LaTiIr₂Zn (#119) | r2SCAN meta-GGA | reflectance trough wavelength: 520 nm | reflectance at the dip minimum: 51 %
Y12Ni6Pb (Im-3) | r2SCAN meta-GGA | 6p orbital population per Pb atom (occupied states): 3.3 | mean energy of the filled lead 6p states measured from the Fermi level: -2.07 eV
NbCuIn (#107) | r2SCAN meta-GGA | Nb–Cu nearest-neighbor distance: 2.72 Å | Cu–In nearest-neighbor distance: 2.74 Å
TlPbPO4 (P21/m) | HSE06 hybrid DFT | theoretical band-gap energy: 4.26 eV